First-principles data

formula; symmetry; case; functional; remark; result
TiSi₂O₆ glass; -; reaction Ti-O + NH3 → Ti-NH2 + H-O of one molecule with one Ti-O bond, at one 1.79 Å bond picked as typical, with the attacked Ti bonded to 4 O, and the leaving O to 1 Si and 1 Ti at an angle of 129° to the bond, at the transition state; r²SCAN+rVV10; "a learned potential made the glass; the attacked bond doesn't fully break"; "q_Bader(attacked Ti) 2.29 e; leaving O Bader charge -1.48 e; Bader effective charge of the N atom originating from the molecule -1.35 e; partial charge (Bader) on the transferred H 0.64 e"
aqueous cleavage of the Si-O bond of Si(CH₂OH)(OH)₂-OSiH₃ (a cluster model of a low-k film or a silane's monolayer) by HF₂⁻; -; plus 3 explicit H2O, etchant conc. 1 M, proceeding associatively; LC-ωPBE-D3(BJ)/SMD//B3LYP-D4; this method missed its lab check; "Gibbs free energy of association of the separated reactants into the reactant complex at 25 °C 15.8 kJ/mol; first transition-state free energy referenced to the reactants at infinite separation (silicon–fluorine bond formation, 25 °C) 47.1 kJ/mol; Gibbs free energy of the intermediate (adduct) relative to the separated reactants at 25 °C 33.2 kJ/mol; G(TS2) − G(separated reactants) for Si–O bond breaking with H transfer at 25 °C 48.9 kJ/mol; G(product complex) − G(separated reactants) at 25 °C 22.7 kJ/mol"
Ir(111) with no preadsorbed species; -; band of the symmetric Ta-Cl stretch of Cl bonded to Ir and Ta (one mode per cell) at the reacting site after the step TaCl5 → TaCl4* + Cl*, simulation cell of 1.0 nm²; r²SCAN+rVV10; "not checked against measurements; the product may have lower forms"; infrared intensity per cell for polarization perpendicular to the surface 0.9 km/mol
In-Ga-Zn oxide (amorphous, 3:1:1 metal atomic ratio); -; O atom (bonded to 2 In and 2 Zn at 2.12 to 2.14 Å), undefected host, quenched structure no. 8; r²SCAN with semicore states; "such values missed their lab check; a learned potential made the glass"; C_Q (e²qQ/h) of ¹⁷O 2.55 MHz
bare (111)-oriented platinum surface; -; ordered monolayer of the amine C10H6F17N (R-NH2 → RNH2*, R = 1H,1H,2H,2H-perfluorodecyl), 1-molecule cell, 3 molecules/nm²; optB88-vdW on rev-vdW-DF2 geometries; "not checked against measurements; noisy by about 0.05 eV"; work function Φ of the uncoated substrate 5.99 eV
Al₂MgO₄ spinel; -; substitutional ruthenium impurity at the magnesium site (RuMg); r²SCAN with HSE06 band edges; -; "zero-phonon line for hole capture in charge state 0 3.62 eV; relaxation energy E_rel (hole capture, initial charge 0) 1.00 eV; ⟨ħω⟩ (h⁺ capture, initial q = 0) 89 meV; lower limit of the Huang-Rhys parameter for hole capture at q = 0 11.3; classical activation energy for non-radiative capture of a hole by the defect with charge 0 1.70 eV; emission bandwidth at 300 K for hole capture by a center of charge 0 0.73 eV"
surface obtained by adding 3.6 N atoms per nm² to bare Mo(110); -; recoil ejection of Mo from the surface, out-of-plane outward kick to Mo, surface bonds 10 Mo-Mo and 1 Mo-N, 1.08 Å below the highest atom, 0.84 nm² cell, T 0 K; r²SCAN+rVV10 on r²SCAN geometries; the same calculation in r2SCAN missed its lab check on differences between elements' cohesive energies; vertical dissociation energy for removing a neutral molybdenum atom at fixed geometry 9.15 eV
gallium vacancy near the heterointerface of pseudomorphic Al₀.₅Ga₀.₅N grown on GaN(0001); -; 3.5 Å into Al₀.₅Ga₀.₅N from interface 2, the N-polarity (0001̄) surface of GaN adjoining Al₀.₅Ga₀.₅N, 4 N first neighbours; TASK; "one site in one model; the defect moves or rebonds away from this site; the same calculation in HSE06 missed its lab check"; effective Hubbard correlation energy U of the defect at charge +3 0.98 eV
fluorinated monoclinic HfO2(-111), with 18.3 F per nm²; -; ligand transfer F* + PCl3 → Cl* + PFCl2, which hands Cl to a top Hf atom (originally bonded to 5 F and 3 O), 1.31 nm² cell; RPBE//r²SCAN+rVV10; "r2SCAN+rVV10 missed its lab check on barriers; a lower path may exist; other bonds change too; the product has a lower form; the starting site has a lower form; the surface is metastable, as it has a lower form"; overall barrier including desorption (largest rise from any state to a later one) 2.01 eV
ScN; Fm3̄m; tensile loading in the [100] direction, uniaxial stress state; GGA-PBEsol; "the same calculation in r2SCAN missed its lab check; in r2SCAN an instability sets in before the peak"; ideal tensile strength (first maximum of the true stress) 24.7 GPa
Hf_Zn-doped MgZnO₂ (Pmc21) at 6.25% site fraction, 1.3×10²¹ Hf/cm³; -; ordered alloy, neutral dopants in a periodic supercell, undoped r2SCAN lattice parameters, without SOC; HSE06 on r²SCAN geometries; "not checked against measurements; the conduction band edge is ill-defined"; "ΔE of the lowest split CBM level (doped minus undoped) -0.795 eV; spectral weight (split conduction band edge, lowest level) 59 %; change in energy on doping of the second-lowest level arising from the conduction band edge splitting 0.897 eV; spectral weight carried by the second-lowest level arising from the conduction-band-edge splitting 37 %"
Ti adatom on bare InP(110); -; -; rev-vdW-DF2; "the same calculation in r2SCAN+rVV10 missed its lab check on metal adatoms; the adatom is metastable, as it's lower once it enters or rearranges the surface; it lies within the top layers, so is no ordinary adatom"; E_ad, free-atom reference (negative for exothermic adsorption) -4.808 eV
Cu₂O; Pn3̄m; defect pair of a vacant copper site and a substitutional chlorine impurity at the oxygen site (VCu–ClO), charge 0, atom: Cu with 1 O at 1.85 Å and 1 Cl at 2.15 Å, 2.1 Å from the defect; PBEsol ΔSCF on r²SCAN geometries; such values missed their lab check, which had only other elements; Cu 2p XPS chemical shift relative to the defect-free host 0.44 eV
TaN; P6̄2m; (101̄0) facet, ε-phase structure, 18.0 Å slab, with a stepped cut in a cell of 2.91 × 10.40 Å, on one of the slab's two faces, for the N atom 0.19 Å below the outermost atom; r²SCAN; "r2SCAN probably overstates the clean faces' magnetism; may depend on the slab's thickness"; "Bader charge -1.60 e; d_min(N-Ta) 2.099 Å"
H/3C-SiC(001)-2×1; -; neutral Al atom on Si's site, surface supercell of 1.52 nm²; RPBE//r²SCAN+rVV10; "r2SCAN+rVV10 missed its lab check; a carrier lies partly on the slab's underside"; "ΔE_seg (L9 → L1, surface layer), <0 favourable -0.07 eV; energy change on moving the atom from the ninth to the third layer, between dimer rows 0.11 eV; E_seg from the 9th to the 1st (top) atomic layer with that site's H going to the gas as ½ H₂, negative if favorable -0.28 eV"
AlGa₃P₄; P4̄3m; substitutional silver impurity at the gallium site (AgGa), chemically ordered alloy; DD-RSH-CAM; less sure for a partly filled d or f shell; "(0/+1) CTL above the VBM 0.14 eV; (0/+1) CTL below the CBM 2.24 eV; (−1/0) CTL above the VBM 0.67 eV; (−1/0) CTL below the CBM 1.71 eV; (−2/−1) CTL above the VBM 1.07 eV; (−2/−1) CTL below the CBM 1.30 eV"